Q: What does HSE06 give for a threefold-coordinated Ge atom with one dangling bond and three Ge neighbours, near the interface between SiO2 and Ge(001) (1.1 Å into the Ge from interface 2, total charge 0, reaction: Ge• + H2 → Ge-H + H) (remark: one path at one site in one model; not checked against measurements)?
A: The ΔE‡ (forward) is 1.49 eV, the reverse reaction barrier is 0.03 eV and the reaction energy ΔEr (EFS − EIS) is 1.46 eV.

Q: What does r²SCAN give for an O vacancy near an interface of the HfO2/SiO2/Si(001) stack (1.1 Å into the amorphous HfO2 from interface 2, the first interface of SiO2 with HfO2, total charge +1, reaction: H in the O vacancy → the vacancy + H on a nearby anion) (remark: one path at one site in one model; not checked against measurements)?
A: The ΔE‡ (forward) is 3.13 eV.

Q: What does RPBE give for a C dangling bond back-bonded to three Si atoms near the interface of SiO2 on the polar (0001) and (000-1) faces of 4H-SiC (0.8 Å into the 4H-SiC from interface 2, the C face, (000-1), of 4H-SiC against SiO2, total charge 0, reaction: C• + H2 → C-H + H) (remark: one path at one site in one model; the same calculation in HSE06 missed its lab check)?
A: The ΔE‡ (forward) is 0.12 eV.

Q: What does r²SCAN give for a near-interface Si dangling bond with two O and one Si back-bonds at SiO2 on Si(110) (1.4 Å into the amorphous SiO2 from interface 1, total charge 0, reaction: Si• + NH3 → Si-NH2 + H) (remark: one path at one site in one model; the released atom ends up bonded, not free; an end point may not be fully relaxed; more than one step, with one saddle converged; not checked against measurements)?
A: The ΔE‡ (forward) is 0.20 eV.

Q: What does r²SCAN give for near-interface oxygen vacancy in a-Al2O3/a-In3GaZn2O8 (1.3 Å into the amorphous In3GaZn2O8 from interface 1, total charge 0, reaction: the O vacancy + H2 → 2 H on its cations) (remark: one path at one site in one model; not checked against measurements)?
A: The ΔE‡ (forward) is 0.61 eV, the reverse reaction barrier is 1.32 eV and the reaction energy ΔEr (EFS − EIS) is -0.71 eV.

Task: estimate the HSE06 result for a threefold-coordinated Ge atom with one dangling bond and three Ge neighbours, near the interface between Al2O3 and Ge(001) (0.6 Å into the Ge from interface 2, the lower (001) face of Ge against Al2O3, total charge +1, reaction: Ge-H + H in a bond of the channel → bare Ge + H2) (remark: one path at one site in one model; an end point may not be fully relaxed; more than one step, with one saddle converged; the path dips below its start; the reactants have a lower arrangement; not checked against measurements).
Answer: ΔE‡ (forward) 0.74 eV

Q: What does HISS give for near-interface oxygen vacancy in a-HfO2/a-SiO2 (1.2 Å into the amorphous HfO2 from interface 1, total charge 0, reaction: the O vacancy + H2 → 2 H on its cations) (remark: one path at one site in one model; the H2 is bound to the site; may include a change elsewhere in the stack; not checked against measurements)?
A: The ΔE‡ (forward) is 0.21 eV, the reverse reaction barrier is 2.17 eV and the reaction energy ΔEr (EFS − EIS) is -1.96 eV.

Q: What does LC-ωPBE give for an N DB with two Al back bonds and one Ga back bond near the Si3N4/Al0.25Ga0.75N interfaces on the polar faces (0.8 Å into the Al0.25Ga0.75N from interface 2, the N face, (000-1), of Al0.25Ga0.75N against Si3N4, total charge 0, reaction: N• + H2 → N-H + H) (remark: one path at one site in one model; the released atom ends up bonded, not free; the start is hardly a minimum; not checked against measurements)?
A: The ΔE‡ (forward) is 0.07 eV.

Q: What does HSE06 give for near-interface oxygen vacancy in a-Al2O3/a-InGaZnO4 (1.4 Å into the amorphous Al2O3 from interface 2, total charge 0, reaction: the O vacancy + H2 → 2 H on its cations) (remark: one path at one site in one model; not checked against measurements)?
A: The ΔE‡ (forward) is 1.36 eV, the reverse reaction barrier is 2.03 eV and the reaction energy ΔEr (EFS − EIS) is -0.67 eV.

Task: estimate the RPBE result for a Si dangling bond (two O neighbors and one Si neighbor) near the interface between SiO2 and Si0.75Ge0.25(110) pseudomorphically strained to Si (1.4 Å into the amorphous SiO2 from interface 1, total charge 0, reaction: Si• + HF → Si-F + H) (remark: one path at one site in one model; not checked against measurements).
Answer: ΔE‡ (forward) 0.64 eV, reverse reaction barrier 1.54 eV and reaction energy ΔEr (EFS − EIS) -0.89 eV

Q: What does HISS give for a regular O atom near the interface of amorphous Al2O3 on amorphous InGa3Zn2O8 (0.7 Å into the amorphous Al2O3 from interface 1, total charge +1, reaction: O-H → H on another O, sought towards the channel's middle) (remark: one path at one site in one model; the reactants have a lower arrangement; not checked against measurements)?
A: The ΔE‡ (forward) is 0.48 eV and the reaction energy ΔEr (EFS − EIS) is -1.24 eV.

Task: estimate the r2SCAN+rVV10 result for an O vacancy near the interface of amorphous SiO2 on amorphous InGaZnO4 (model 2) (3.4 Å into the amorphous InGaZnO4 from interface 2, total charge 0, reaction: the O vacancy + H2 → 2 H on its cations) (remark: one path at one site in one model; not checked against measurements).
Answer: ΔE‡ (forward) 0.56 eV, reverse reaction barrier 0.86 eV and reaction energy ΔEr (EFS − EIS) -0.29 eV

Q: What does r²SCAN give for near-interface oxygen vacancy in a-HfO2/a-InGa3Zn2O8 (2.0 Å into the amorphous HfO2 from interface 1, total charge +2, reaction: H in the O vacancy + H on a nearby anion → the vacancy + H2) (remark: one path at one site in one model; not checked against measurements)?
A: The ΔE‡ (forward) is 0.71 eV, the reverse reaction barrier is 0.54 eV and the reaction energy ΔEr (EFS − EIS) is 0.17 eV.

Task: estimate the HISS result for normal Ga-O bond near the interface of a-HfO2 on a-InGaZnO4 (1.4 Å into the amorphous InGaZnO4 from interface 1, total charge 0, reaction: among the atoms of Ga-O + HF, a step that breaks Ga-O, In-O, In-O, In-O, In-F, In-O, In-O, Zn-O, Zn-O, O-Hf, O-Hf and Hf-O and forms Ga-F, Ga-O, Ga-O, Ga-O, In-O, In-O, In-O, In-O, Zn-O, O-Hf, Hf-O, Hf-O and Hf-H) (remark: one path at one site in one model; a more direct path may be much lower; may include a change elsewhere in the stack; not checked against measurements).
Answer: ΔE‡ (forward) 1.38 eV and reverse reaction barrier 0.14 eV

Task: estimate the HISS result for a Ga dangling bond with two As and one O back-bond near the Al2O3/cation-terminated In0.5Ga0.5As(001) interface (0.5 Å into the In0.5Ga0.5As from interface 2, the lower cation-terminated (001) face of In0.5Ga0.5As against Al2O3, total charge 0, reaction: Ga-H → bare Ga + H in a nearby bond) (remark: one path at one site in one model; the bonds that change differ from those named; not checked against measurements).
Answer: ΔE‡ (forward) 1.39 eV

Q: What does r2SCAN+rVV10 give for a Si dangling bond (backed by one Ge, one O and one Si) near the interface of HfO2/SiO2 on Si0.5Ge0.5(001) strained to Si (0.7 Å into the Si0.5Ge0.5 from interface 1, the upper (001) face of Si0.5Ge0.5 against SiO2, total charge 0, reaction: Si• + H2 → Si-H + H) (remark: one path at one site in one model; the released atom ends up bonded, not free; the same calculation in HSE06 missed its lab check)?
A: The ΔE‡ (forward) is 0.85 eV.